Computed values

- ordered Hf0.25Zr0.75VSn in Amm2: PBEsol V/N 19.0 Å³/atom
- BiSnIn2Ag in P3m1: MACE-MPA-0 (machine-learned potential) lowest zone-center optical phonon frequency (negative if imaginary) 48.97 cm^-1
- ordered Si0.5Ge0.5O2 in P21212: PBEsol lowest zone-center optical phonon frequency (negative if imaginary) 233.2 cm^-1, isotropic average of the lattice thermal conductivity tensor at 300 K 26.48 W/mK, isotopically pure lattice thermal conductivity κ_pure at 300 K, averaged over x, y and z 27.42 W/mK
- Ga2Mg2S2Se3 in P-3m1: PET-OMat-S+D3(BJ) (machine-learned potential) V/N 22.0 Å³/atom
- hexagonal delafossite CuYO2, under biaxial strain of -0.8% in the (10-10) plane: PBEsol energy relative to the unstrained structure 1.723 meV per atom, average of the two in-plane principal stresses (tension taken as positive) -2.144 GPa
- AlIrTa in I4mm: r²SCAN+D3(BJ) E_f -0.69 eV per atom
- In2Ba3As3P in C2, 3 GPa: HSE06 a 14.08 Å, length of lattice vector b 10.91 Å, unit-cell parameter c 7.007 Å, density ρ 5.540 g/cm³, mean distance to the closest neighbouring atom 2.778 Å, d_min(In–first shell) 2.548 Å
- manganese orthostannate (Mn2SnO4) in Cmmm: r2SCAN magnetization M 0.00 Bohr magnetons per atom [measured: Mn2SnO4 (spinel, Fd-3m): saturation moment per atom = 0.05 μB (0 K)]
- B1 magnesium selenide, uniaxially strained by -2.25% along [111]: PBEsol (remark: without LO-TO splitting) highest optical phonon frequency at Γ 197 cm^-1
- GdSeF in P4/nmm: B3LYP magnetization M 2.33 Bohr magnetons per atom
- SnMgPbSe3 in Imm2: HSE06 theoretical smallest direct gap 1.271 eV
- Ti2Tl2O7 in C2/m: SevenNet-0 (machine-learned potential) E_f -1.98 eV per atom
- AlMoTi2 in P4/mmm: PET-OMat-S (machine-learned potential) E_f -0.34 eV per atom
- AlCuNiW in F-43m: r2SCAN elastic modulus C44 94.16 GPa, Poisson's ratio (Hill) 0.407
- SnCaSr2Te4 in P2/m: PBEsol V/N 33.8 Å³/atom
- Ga5InBAs7 in R3m, uniaxially strained by -1.5% along [0001]: HSE06 theoretical Eg 0.16 eV
- Ni2YMg2 in I4/mmm: LDA V/N 17.2 Å³/atom
- ordered Ti3Te0.5Se1.5 in Amm2: SCAN (remark: doubtful: it includes the strain energy of another functional's geometry) E_f -0.91 eV per atom
- V4SiS8 in F-43m, lattice parameters set to V4SiSe8 values: PBEsol magnetization M 0.30 Bohr magnetons per atom
- Te2AsPSe in C2/m: LDA (remark: doubtful: the gap is so narrow that the bands may be inverted) direction-averaged hole mass mh (harmonic mean) 0.191 m₀
- AlBAsSb in Pmm2, uniaxially strained by +4.5% along [001]: HSE06 theoretical Eg 0.00 eV
- ordered SrScIn0.75Ga0.25 in I4mm, uniaxially strained by -2% along [110]: PET-OMat-S (machine-learned potential) lowest zone-center optical phonon frequency (negative if imaginary) 57.90 cm^-1
- GaNiV4 in Cmmm: HISS V/N 12.8 Å³/atom
- ZnCs2SiTe4 in I-42m: PBEsol θD from elastic constants 136.0 K